Simulation summary

## Si, substitutional vanadium dopant, charge 0, spin 1/2, about D2d symmetry, nucleus: Si with 4 Si at 2.35 to 2.36 Å, 5.98 Å from the atom with the most spin, mean of 8 alike
hybrid DFT (HSE06) results
remark: the ground state is unsure; sensitive to the k-mesh; the isotropic part lacks core polarization
²⁹Si isotropic hyperfine coupling constant: 5.23 MHz
²⁹Si dipolar hyperfine coupling T (A∥ = a_iso + 2T): 1.01 MHz